## copper selenide CuSe, ultrathin sheet
r2SCAN meta-GGA results
DOS near E$_F$ (about ±0.2 eV): 0.677 states/eV per atom

## monoclinic As2 Cl2 Sn1 V1 [P2/m, monoclinic], pressure: 0.5 GPa
DFT-LDA results
DOS near E$_F$ (about ±0.2 eV): 0.570 states/eV per atom
spin polarization P close to the Fermi level: 29.91 %
max. atomic spin moment m$_s$: 0.511 Bohr magnetons